Calculated properties

## ReRb2I6 (Fm-3m)
r2SCAN with spin-orbit coupling in second variation results
orbital moment of the most magnetic atom in r2SCAN: -0.013 μB